Calculated properties

Ba<sub>2</sub>RhN [I-42d, tetragonal] by r2SCAN+rVV10 => EFG tensor eigenvalue V<sub>zz</sub> for N -3.57 ×10²¹ V/m², N-site field-gradient asymmetry parameter 0.00, size of the N NMR quadrupolar coupling C<sub>Q</sub> 1.77 MHz, frequency of the uppermost N NQR line 1.33 MHz